Computed values

compound; symmetry; system; functional; result
MgFeF4; Cmmm, #65; -; r²SCAN+U; "RMS atomic displacement (F, a axis, 298 K) 0.120 Å; rms vibrational amplitude of F in the b direction at 298 K 0.103 Å; root mean square atomic displacement (F, ∥ c, 298 K) 0.092 Å"
terlinguaite (Hg2OCl); -; n-type carriers; HSE06 + spin-orbit coupling; "S (300 K, doping 1e+18 cm⁻³) -616 uV/K; S (300 K, doping 1e+19 cm⁻³) -418 uV/K; S (300 K, doping 1e+20 cm⁻³) -225 uV/K; S (300 K, doping 1e+21 cm⁻³) -58 uV/K"